According to DFT-r2SCAN, Ag6Cu (space group I4/mmm, no. 139) has a single-crystal elastic constant C11 of 155 GPa, a single-crystal elastic constant C12 of 73.3 GPa, a single-crystal elastic constant C13 of 100 GPa, a single-crystal elastic constant C33 of 125 GPa, a single-crystal elastic constant C44 of 48.4 GPa and a single-crystal elastic constant C66 of 21.5 GPa.